DFT results

DFT-PBEsol gives SnGe3O8 (Immm) a computed bandgap energy of 1.19 eV.